Simulation summary

gaseous Ir(OH)2 (name: dihydroxoiridium) was studied in PBE0-D3(BJ)//ωB97X-D3(BJ) (remark: not checked against measurements), where its anion vertical detachment energy equals 2.05 eV. an isolated P⁰–Ca⁰ atom pair (lowest electronic state found, relative to the separate atoms) was studied in scalar-relativistic ωB97M-V (remark: not checked against measurements), where its interaction energy (0.45 Å apart) equals 946.6 eV, its interaction energy (0.5 Å apart) equals 708.7 eV, its interaction energy (0.6 Å apart) equals 429.2 eV, its interaction energy (0.7 Å apart) equals 282.6 eV, its interaction energy (0.8 Å apart) equals 191.9 eV and its interaction energy (0.9 Å apart) equals 126.5 eV. the gas-phase reaction W((CH3)3CN)2(N(CH3)2)2 → WH((CH3)3CN)2(N(CH3)2) + CH3NCH2 was studied in PBE0-D3(BJ) (remark: not checked against measurements), where its reaction enthalpy at 298 K equals 168.8 kJ/mol and its reaction entropy at 298 K and 1 bar equals 178 J/(mol K). Within transition-state theory on HSE06-D3(BJ)//r²SCAN+rVV10 (no better than guessing on published processes), the initial uptake of tricarbonyl(trimethylenemethane)ruthenium after the inhibitor aniline (100 Pa; a full layer wherever it stays) on Cu2O(100) model of Cu native oxide with 5.6 bridging OH nm⁻² compared with amorphous SiO2 with 4.1 OH nm⁻² (precursor at 10 Pa) (remark: r2SCAN+rVV10 missed its lab check on sticking probabilities; first steps on ideal surfaces, not a film's selectivity; one patch of a glass that a learned potential made; the limits are for a further step that takes 1 s or no time; the reference surface relaxed to a lower form; the slab has a lower form; this approach missed its lab check on selectivity; uptake on oxidised Cu may be too low) is found to have a lower limit of log10 of the uptake rate on oxidised Cu over that on SiO2 (250 °C) of -36.9, a lower limit of log10 of the uptake rate on oxidised Cu over that on SiO2 (350 °C) of -30.8, a upper limit of log10 of the uptake rate on oxidised Cu over that on SiO2 (250 °C) of -34.6 and a upper limit of log10 of the uptake rate on oxidised Cu over that on SiO2 (350 °C) of -26.9. An O atom (bonded to 1 In, 1 Ga and 2 Zn; 3.01 Å from the defect) at an O vacancy holding one H (charge -1; as H on metal; the missing O was bonded to 1 In, 1 Ga and 1 Zn; nearest metals Ga at 1.8 Å, Zn at 2.1 Å, In at 2.6 Å, Zn at 2.7 Å and Zn at 3.3 Å) in non-crystalline InGaZnO4 was studied in r²SCAN (remark: such values missed their lab check; a learned potential made the glass; it may ionize in a larger cell; metals trap two of the electrons, and in HSE06 such forms are almost never as stable as charge +1; includes a lasting rearrangement of the glass), where its quadrupole coupling C_Q of ¹⁷O equals -2.54 MHz and its field-gradient asymmetry η equals 0.81. Within r²SCAN, H at an interstitial site in amorphous In-Zn oxide (In:Zn = 1:1 at. ratio) (mean over O sites bonded to 2 In + 2 Zn) (remark: a learned potential made the glass; not checked against measurements) is found to have an energy relative to the average O site (charge +1) of 0.04 eV. A C atom (in C3H5O; bonded to 2 H and 2 C) of reacted EtCOOH (split into C3H5O (on Ir and O) and OH (on Ir)) on Ir(111)-(2×2)-O (θ = 1/4, fcc sites) (coverage 0.98 per nm²) was studied in r²SCAN ΔSCF on r²SCAN+rVV10 geometries (remark: its lab check passed, but had no case like this; other products may be lower), where its core-level C 1s binding energy (from the Fermi level, calibrated to one measured line) equals 284.61 eV. Within r²SCAN-D4//ωB97X-D3(BJ), the gas-phase dissociative ionization e⁻ + TiMeF3 → TiF3⁺ + CH3 + 2 e⁻ (remark: not checked against measurements) is found to have a thermochemical threshold energy at 0 K of 11.58 eV. the gas-phase dissociative electron attachment e⁻ + IrCp(CNMe) → Ir(CNMe) + Cp⁻ (CNMe: methyl isocyanide) was studied in ωB97M-V//ωB97X-D3(BJ) (remark: not checked against measurements; a ground state's spin is unsure), where its thermochemical threshold energy at 0 K equals 1.38 eV. a single Co adatom on Cu(100) with Si in a quarter of its top layer was studied in r²SCAN+rVV10 (remark: the added element's arrangement is assumed), where its distance to the nearest Cu atom (at the easiest hop's saddle) equals 2.31 Å, its height above the clean surface's outermost atom (at the easiest hop's saddle) equals 1.81 Å, its Bader charge (at the easiest hop's saddle) equals 0.21 e and its magnitude of its Hirshfeld spin moment (at the easiest hop's saddle) equals 2.18 μB. Within PBE0-D3(BJ)//ωB97X-D3(BJ), the gas-phase dissociative ionization e⁻ + Rh(acac)(cod) → Rh(cod) + acac⁺ (rearranged) + 2 e⁻ (acac: acetylacetonato, cod: 1,5-cyclooctadiene) (remark: not checked against measurements) is found to have a thermochemical threshold energy at 0 K of 12.59 eV. thermal ALD of WSi2 on Si-terminated tetragonal WSi2(112) from W(CH3)6, then SiHCl3, then H2 (doses: 10 Pa for 2 s then 100 Pa for 10 s then 100 Pa for 10 s, with 5 s purges) was studied in a mean-field microkinetic model on r²SCAN+rVV10//rev-vdW-DF2 (worse than guessing on published processes) (remark: this model missed its lab check; growth from the precursor alone may be false; the model has no sink for the precursor's carbon, so any that stays limits growth; saturation is unsure, as dense layers rebuild the surface; self-limited growth, off the film's composition, with solid C favoured; the precursor alone deposits more if its residues can form a compound; growth that counts as self-limited may still rise with the dose), where its net Si growth per cycle (300 °C) equals 0.00 atoms/nm², its net W growth per cycle (300 °C) equals 1.9 atoms/nm², its net Si growth per cycle (400 °C) equals 0.044 atoms/nm² and its net W growth per cycle (400 °C) equals 5.5 atoms/nm².